Computed values

| Crystal | Symmetry | Method | Computed least direct gap [eV] |
|---|---|---|---|
| AgRbS3 | No. 15 | r²SCAN+rVV10 | 1.67 |